Simulation summary

Compound  Space group  Case  Theory  RPA adsorption energy of H [eV]
(0 1 1) orthorhombic Mo₂C surface  Pnnm  sites: 1  RPA, on RPBE's structures  -0.53